transition-state theory on HSE06-D3(BJ)//r2SCAN+rVV10 gives MoCl5 adsorbed on a full inhibitor layer of (tert-butyl)(dimethylamino)dimethylsilane (bound by SiMe2(tBu)(NMe2) + H* → SiC6H15* + C2H7N; 2.1 per nm²), less one molecule per cell, on non-crystalline SiO2 with 4.1 surface OH groups per square nanometer (in-plane cell area 1.45 nm²) (remark: not checked against measurements; one patch of a glass that a learned potential made; the slab has a lower form; with estimated vibrations) a k_B T² d ln k_des/dT for molecular desorption at 400 °C of 0.87 eV, a 250 °C rate constant for desorption as the intact molecule, as log10(k/s⁻¹) of 9.4, a 400 °C rate constant for desorption as the intact molecule, as log10(k/s⁻¹) of 11.3 and a 550 °C rate constant for desorption as the intact molecule, as log10(k/s⁻¹) of 12.5.